Simulation summary

Q: What does HSE06-D3(BJ)//r2SCAN+rVV10 give for the etch step (*O)SiF3 + CH3F(g) → *OCH3 + SiF4(g) (CH3F breaking the last Si-O back bond; once the site has reacted with 1 HF) on F-terminated α-quartz SiO2(0001) (9.7 F/nm²) (1.44 nm² surface cell) (remark: r2SCAN+rVV10 missed its lab check on barriers; a barrierless path may exist; a higher saddle may lie on the way; other bonds change too; the saddle covers only a later part of the step; the saddle covers only part of the step)?
A: The reverse barrier from the adsorbed products is 3.52 eV.